Simulation summary

We ran GGA-PBEsol on a single Sn adatom on θ-TaN(0001), with a full layer of NH in the places of the next N (unreacted with the surface) (remark: the same calculation in r2SCAN+rVV10 missed its lab check; the program warned about an electronic state; an idealized termination) and found that its binding energy against the free atom (positive if bound) is 2.82 eV.